{"formula": "the reaction Ru(Me-amd)2(CO)2* + O* → Ru(Me-amd)(CO)2* + CH3NC(CH3)(O)NCH3* on Ru(0001)", "case": "Me-amd: N,N'-dimethylacetamidinate", "xc": "harmonic transition-state theory on r2SCAN+rVV10//rev-vdW-DF2", "remark": "the same calculation in rev-vdW-DF2 missed its lab check on barriers; only an estimate, as no saddle converged", "log10 of the forward rate constant in site⁻¹ s⁻¹ at 200 °C and unit coverages": 0.6, "log10 of the forward rate constant in site⁻¹ s⁻¹ at 300 °C and unit coverages": 2.9, "log10 of the forward rate constant in site⁻¹ s⁻¹ at 400 °C and unit coverages": 4.5, "log10 of the site-normalized backward rate constant in s⁻¹ at unit coverages, 300 °C": 0.3}